Calculated properties

When Ni6TiSi2Ge2 (space group Amm2) is calculated with r2SCAN-L (remark: doubtful: it includes the strain energy of another functional's geometry), the ΔE_mix vs. P-6m2 Ni6TiGe4 and P-6m2 Ni6TiSi4 is -11.71 meV/atom.

When a neutral Ge vacancy (site 1 of 2) in Ge (space group P42/mnm) (48-atom cell) is calculated with DFT (r2SCAN), the average nearest-neighbor outward relaxation at the defect site is -0.142 Å and the maximum host-atom displacement is 0.143 Å.

When the (010) surface of Y2FeC2 (space group C2/m) (d_slab = 10.0 Å) is calculated with PET-OMat-S (machine-learned potential), the surface energy is 1.02 J m-2.

We ran PET-OMat-S (machine-learned potential) on Ir2PdGa3 (space group P4/mmm) and found that its formation enthalpy is -0.44 eV/atom.

When the (11-20) surface of Cd3STe2 (space group P3m1) (d_slab = 11.1 Å) is calculated with MGGAC, the computed band gap E_g is 2.18 eV.

We ran PBEsol+DMFT on a neutral H interstitial in CaCoOS (space group Cmc21) (supercell of 32 atoms) and found that its largest paramagnetic-state d-shell local moment at long times is 2.794 Bohr magnetons and its largest instantaneous d-shell magnetic moment is 2.837 Bohr magnetons.

When a neutral Ti vacancy in TiMn4Sn (space group F-43m) (supercell of 24 atoms) is calculated with PBEsol+DMFT, the largest paramagnetic-state d-shell local moment at long times is 1.055 Bohr magnetons and the largest instantaneous d-shell magnetic moment is 2.256 Bohr magnetons.

When the (110) surface of Ni3AgAl4 (space group P4/mmm) (8.1 Å film) is calculated with DFT (LDA), the work function φ is 4.78 eV.

When the (100) surface of ordered Cs0.2Rb0.8F (space group C2/m) (d_slab = 17.4 Å) is calculated with optPBE-vdW, the ionization energy is 5.34 eV.

We ran LAK on a P-for-O substitution (site 1 of 3) in Mg3V2O8 (space group Cmce) (1 in every 16 substituted) (remark: doubtful: it includes the strain energy of another functional's geometry) and found that its energy of substitution is 7.59 eV.

We ran HSEsol on Ti2Ni2Ga (space group P4/mbm) and found that its electronic DOS in a window of about ±0.4 eV centered on the Fermi energy is 0.399 states/eV per atom.

We ran HSEsol on SnW2MoS8 (space group Pmm2) and found that its electronic DOS in a window of about ±0.4 eV centered on the Fermi energy is 0.131 states/eV per atom.